Calculated properties

1. AlMe2Cl-adsorbed Ge(111) slab with one Cl atom on each top Ge atom, adsorbed as the whole molecule, 0.80 per square nanometre: r2SCAN+rVV10 shortest nonbonded distance from adsorbate Al to surface Cl 3.40 Å